Formula	Symmetry	Functional	Remark	Formation energy from the elements [eV atom⁻¹]
Sn3Si4C3	Cm	LAK	doubtful: it includes the strain energy of another functional's geometry	0.5